Calculated properties

Within transition-state theory on rev-vdW-DF2//r2SCAN+rVV10, the reaction MoO2Cl2 → MoO2Cl* + Cl* at a full inhibitor layer of benzaldehyde (bound by benzaldehyde → benzaldehyde*; 2.2 per nm²) on bare TiN(100) surface (10 Pa gas pressure, 1.78 nm² cell) (remark: not checked against measurements; from a constrained structure, not a true saddle; the inhibitors move aside, over an unknown barrier; with estimated vibrations) is found to have a log10 of the reaction probability per collision (400 °C) of 0.0.